With HSE06+D3(BJ)//r2SCAN+rVV10, we obtain for Rh_2/Si(100)-p(2×2), clean, asymmetric dimers (best structure found, including reacted configurations) (remark: the same calculation in r2SCAN+rVV10 missed its lab check; an atom lies within the surface; the lowest form lies wholly beneath the top layer; it reacts with the surface, and a lower structure may well be missing) an energy gain per atom on clustering of isolated adatoms (positive if clustering is favorable) of 0.47 eV.
Calculations on Co replacing Sn in rutile tin dioxide in P4₂/mnm (net spin moment: 3 μB for charge 0, 4 μB for charge -1, metastable defect configuration for charge 0) with DD-r2SCAN (remark: such values missed their lab check) yield a vertical luminescence energy for conduction-band electron capture, initial defect charge 0 of 2.10 eV, a vertical photoionization energy for electron emission from charge state -1 of 3.70 eV, a vertical emission energy for radiative capture of a hole by the defect in charge state -1 of 0.29 eV and a vertical optical ionization energy, hole to the valence band, initial charge state 0 of 1.89 eV.
With r2SCAN molecular dynamics, we obtain for one impact of a neutral 5 eV F atom on clean amorphous InGaZnO₄ surface (along the surface normal, aiming point 0.1 Å from the uppermost In atom, trajectory missing O at the top by 1.69 Å and In 1.2 Å below the top by 0.10 Å, 0 K slab, depth d > 0 below the host's highest atom, d < 0 above it) (remark: one trajectory, not a mean; a learned potential made the glass) an instantaneous penetration depth of the projectile at 1.2 fs of -2.46 Å, an instantaneous penetration depth of the projectile at 9.8 fs of -1.83 Å, an instantaneous penetration depth of the projectile at 18.1 fs of -1.20 Å, an instantaneous penetration depth of the projectile at 26.3 fs of -0.59 Å, an instantaneous penetration depth of the projectile at 31.4 fs of -0.36 Å and an instantaneous penetration depth of the projectile at 42.1 fs of -0.70 Å.
With r2SCAN+rVV10, we obtain for polar o-phase HfO₂ (Pca2_1) doped with Mg on 3.12% of cation sites, with 1.56% of the O sites vacant for charge compensation and a further 1.56% vacant uncompensated (no applied stress, random alloy modelled by one Hf₃₁MgO₆₂ SQS, single-domain, axis convention: 1 the longest axis, 3 parallel to P on the fluorite-referenced branch) (remark: not checked against measurements) an elastic constant C11 of 388 GPa, an elastic constant C22 of 396 GPa, an elastic constant C33 of 394 GPa, an elastic constant C23 of 131 GPa, an elastic constant C13 of 117 GPa and an elastic constant C12 of 151 GPa.
Calculations on Ge-H scission by NH₂O⁻ (aq., GeH₂(SiH₃)-H cluster for SiGe) (extra explicit waters: 3, etchant: 1 M, mechanism: associative) with PBE0-D3(BJ)/SMD//B3LYP-D4 (remark: this method missed its lab check; ωB97M-V's barriers for Ge and SiGe are far above those from measured etch rates) yield an overall free-energy barrier ΔG‡ (25 °C, largest climb from the reactants or any earlier minimum) of 119.2 kJ/mol and a base-10 logarithm of the per-bond Eyring rate in s⁻¹ at 25 °C and an etchant concentration of 1 mol L⁻¹ of -8.1.
Calculations on an O atom (neighbours Ga at 1.83 Å (which has 4 O), Zn at 1.94 Å (4 O), Zn at 2.01 Å (5 O); 1.5 Å from the defect) at an O vacancy (charge +2; the missing O was bonded to 4 Zn; nearest metals Zn at 1.8 Å, Zn at 2.1 Å, Zn at 2.4 Å, Zn at 2.5 Å and Ga at 3.0 Å) in amorphous gallium-zinc oxide (1:1 Ga:Zn) with HSE06 ΔSCF on r2SCAN geometries (remark: not checked against measurements; a learned potential made the glass; without the cell's charged background, about 0.2 eV higher per unit of positive charge) yield an oxygen 1s core-level binding energy minus its mean value in the film without defects of -0.15 eV.
Calculations on a Zn atom (bonded to 4 O; 2.65 Å from the defect) at an O vacancy with one H 3.1 Å away (charge -1; as H on metal; the missing O was bonded to 1 Ga and 2 Zn; the metals nearest to the vacant site are Zn at 1.6 Å, Ga at 1.6 Å, Zn at 2.2 Å, Zn at 2.6 Å and In at 3.3 Å) in In-Ga-Zn oxide (amorphous, 2:1:1 metal atomic ratio) with r2SCAN (remark: such values missed their lab check; a learned potential made the glass; the structure isn't a minimum in HSE06; it may ionize in a larger cell; metals trap two of the electrons, and in HSE06 such forms are almost never as stable as charge +1) yield a C_Q (e²qQ/h) of ⁶⁷Zn of 39.8 MHz and an asymmetry parameter η of the electric field gradient tensor of 0.70.
Calculations on GaN (P63mc) with Zr on 1.39% of the Ga sites (6.1×10²⁰ cm⁻³) (periodic array of neutral dopants, at the undoped r2SCAN lattice, no spin-orbit coupling) with r2SCAN (remark: the same calculation in HSE06 missed its lab check) yield a BM shift (undoped host, RBA, same electron density n) of 1.088 eV, an electron effective mass from the plasma frequency (undoped host, rigid bands, same n) of 0.370 m_e and an unscreened plasma energy of the undoped host in the rigid-band approximation at the same electron concentration of 1.51 eV.
With RPBE, we obtain for Ni diffusion along the coincidence interface of Rh(111) with Ti-terminated TiN(111) (matched at 16:13 surface cells, rotated by 13.9°, TiN strained by -0.4% and -0.4%) (remark: the same calculation in r2SCAN missed its lab check; an idealized interface; metastable, as the host can rebuild around the defect) a relative energy of the substitutional Ni–vacancy pair on Rh sites, referenced to the most stable Ni state there of 1.37 eV.
With ωB97X-D3(BJ), we obtain for gaseous CoCp(SMe2)⁺ (quartet, cation of: (cyclopentadienyl)(dimethyl sulfide)cobalt) a shortest centre–ligand Co–C bond distance of 2.125 Å, a center-to-ligand d_max(Co–C) of 2.247 Å, a Co–S distance of 2.288 Å and a ∠(Cp_cent–Co–S) of 146 °.
Calculations on an O atom (bonded to 2 In and 2 Zn; 3.47 Å from the defect) at an O vacancy holding one H (charge -1; as H on metal; the missing O was bonded to 3 In and 1 Zn; nearest metals In at 1.6 Å, In at 2.0 Å, Zn at 2.3 Å, In at 2.7 Å and In at 3.6 Å) in amorphous indium-zinc oxide (1:3 In:Zn) with r2SCAN (remark: not checked against measurements; a learned potential made the glass; it may ionize in a larger cell; metals trap two of the electrons, and in HSE06 such forms are almost never as stable as charge +1; without the cell's charged background, about 0.2 eV higher per unit of positive charge; with the core hole its sign may differ) yield an initial-state O 1s core-level binding energy shift relative to the O average in the defect-free film of -0.43 eV and an initial-state contribution to the O 1s binding energy shift, referenced to the same atom with no defect present of -0.27 eV.
Calculations on a Ga atom (bonded to 4 O; 3.99 Å from the defect) at an O vacancy (charge +2; the missing O was bonded to 4 Zn; nearest metals Zn at 2.2 Å, Zn at 2.6 Å, Zn at 2.8 Å, Ga at 3.1 Å and Zn at 3.3 Å) in amorphous gallium-zinc oxide (1:2 Ga:Zn) with r2SCAN (remark: such values missed their lab check; a learned potential made the glass; includes a lasting rearrangement of the glass) yield a ⁷¹Ga NMR quadrupolar coupling parameter C_Q of 11.8 MHz and an asymmetry parameter η of the electric field gradient tensor of 0.68.
Calculations on an F atom (bonded to Hf of the surface) of reacted HF (split into F (on Hf) and H (on O)) on bare a-HfO₂ surface (θ = 0.84 nm⁻²) with r2SCAN ΔSCF on r2SCAN+rVV10 geometries (remark: not checked against measurements; one small patch, and a learned potential made the glass; other products may be lower) yield a F 1s binding energy shift relative to F bonded to H in gas-phase HF of -4.68 eV, an initial-state term of ΔE_B(F 1s) relative to F attached to H in HF gas of -1.09 eV and a final-state contribution to the F 1s core-level shift relative to F bonded to H in gas-phase HF of -3.59 eV.
Calculations on acetylacetone (enol) adsorbed on bare diamond(100), with symmetric dimers (2×1) (coverage 0.99 per nm², reacted: split into C5H7O2 (on C) and H (on C), 1 O-H bond opened and 1 C-O bond formed) with ωB97M-V//r2SCAN+rVV10 (remark: the same calculation in r2SCAN+rVV10 missed its lab check; other products may be lower) yield an adsorption energy of the reacted state relative to the gas-phase molecule (negative if exothermic) of -6.59 eV.
With harmonic transition-state theory on rev-vdW-DF2, we obtain for the reaction Ru(cod)(CO)3* → Ru(cyclo[CCH2CH2CHCHCH2CH2CH])(CO)3* + H* on Ru(0001) (cod: 1,5-cyclooctadiene) (remark: this method missed its lab check on barriers; a ligand is bound by another atom than usual; an adsorbate's ring lies on the surface, and has nearly left its metal) a 300 °C reverse rate constant per site at unit coverages, log10(k/s⁻¹) of 4.5.
Calculations on Co migration by the interstitial mechanism in monoclinic ZrO2 in P21/c (path: the lowest for long-range travel along one line, charge +2) with HSE06 (remark: a change of spin could lower the barrier; a rival form or path lies close; the supercell may bias an open shell's anisotropy; not checked against measurements) yield a lowest principal value of the elastic dipole difference, saddle point minus orientation-averaged ground state (positive = expansive) of 5.8 eV, a middle eigenvalue of ΔP = P_saddle − ⟨P_ground state⟩, with ⟨ ⟩ the average over orientations (positive for lattice expansion) of 6.5 eV and a largest principal value of the saddle-point elastic dipole tensor relative to the orientationally averaged ground-state dipole tensor (positive for lattice expansion) of 15.6 eV.
Calculations on an O vacancy near the interface of SiO₂-on-Si(001) (structure model 3) (0.1 Å into the amorphous SiO2 from interface 1, total charge 0, reaction: Si-Si + NH3 → Si-NH2 + H-Si) with HISS (remark: one path at one site in one model; the bonds that change differ from those named; may include a change elsewhere in the stack; not checked against measurements) yield an IS energy referenced to the separated reactants, neutral site and gas-phase NH₃ of 0.47 eV, an E_TS relative to neutral site + NH₃(g) of 2.16 eV and an energy change from the isolated neutral site and gaseous NH₃ to the final state of 0.00 eV.
Calculations on Ca replacing Rh in rhodium aluminide (RhAl) in Pm3̄m with RPBE on r2SCAN geometries (remark: not checked against measurements; may not be converged with the cell's size) yield a heat of solution of calcium (references: bulk Ca and bulk Rh) of 4.07 eV.
Calculations on one Se atom on free-standing graphene with a single C vacancy whose 3 rim atoms are replaced by N with r2SCAN+rVV10 (remark: bonds of the sheet break open; the atom probably desorbs more easily than it passes) yield a zero-point vibrational correction to the crossing barrier from the adsorbed minimum of 0.01 eV.
With harmonic transition-state theory on r2SCAN+rVV10//rev-vdW-DF2, we obtain for MoCl₄* + SiI₃* → MoCl₃* + SiClI₃* on Mo/Si-terminated t-MoSi₂(110) (remark: the same calculation in rev-vdW-DF2 missed its lab check on barriers) a log10 of the forward rate constant in s⁻¹ at 200 °C, per site at unit coverages of -1.3, a log10 of the forward rate constant in s⁻¹ at 300 °C, per site at unit coverages of 1.3, a log10 of the forward rate constant in s⁻¹ at 400 °C, per site at unit coverages of 3.0 and a 300 °C reverse rate constant per site at unit coverages, log10(k/s⁻¹) of 8.2.
With DD-r2SCAN, we obtain for Ca on Ga's site next to a vacancy of O in β-Ga2O3 in C2/m (on the O site with 3 Ga neighbours at a mean 1.91 Å and the Ga site with 6 O neighbours at a mean 2.00 Å, net spin 1 μB at charge +2 and 0 μB at charge +1, in a metastable form at charge +2) (remark: the host also self-traps holes; such values missed their lab check) a vertical optical ionization energy, hole to the valence band, initial charge state +2 of 2.47 eV.
Calculations on O elimination from adsorbed MoO₂(acac)2, giving MoO(acac)2* and O*, on Mo(110) at an Zn precoverage of 14.3 nm⁻² (1.75 nm² cell, acac: acetylacetonate) with rev-vdW-DF2 yield a Mo-O bond length in the transition state (breaking bond) of 2.74 Å, an imaginary frequency of the transition state (magnitude, rigid slab) of 40 1/cm, a Bader charge on the adsorbate in the transition state (net) of -1.60 e and a zero-point energy contribution to the forward activation barrier of -0.02 eV.
With ωB97M-V/SMD//B3LYP-D4, we obtain for the aqueous oxidation of the Si-Si bond of Si(AsH2)(SiH3)(OH)-SiH3 (a cluster model of silicon with arsenic) by H2O2 (3 further explicit waters, etchant at 1 mol/L, multistep oxidation) (remark: this method missed its lab check) an electronic energy change from the separated reactants to the first intermediate (adduct) of 14.2 kJ/mol, a ΔE(TS2, H transfer) relative to separated reactants of 27.7 kJ/mol, an electronic energy of the adduct intermediate IM2 with respect to the separated reactants of 16.4 kJ/mol and an electronic energy of the third transition state relative to the separated reactants (Si-O forms, Si-Si breaks, O-O breaks and 3 H transfers) of 39.4 kJ/mol.
With r2SCAN+rVV10, we obtain for the reaction SbH2* → SbH* + H* (decomposition of an adsorbed fragment; the group's H moves to a surface Si atom that is three or more bonds from its site, and its Sb atom bonds to a surface Ge atom that is two bonds from its site) at the two atoms of one dimer (Si-SbH2 and Si-H) on otherwise clean Si0.5Ge0.5(001)-2×1, strained to the lattice of Si (−2.0%) (2.36 nm² cell) (remark: a bare dimer is flat rather than buckled in some state; a state with two lone dangling bonds may have a lower, spin-polarized form; one random arrangement of the alloy) a change in zero-point energy on reaction of 0.05 eV.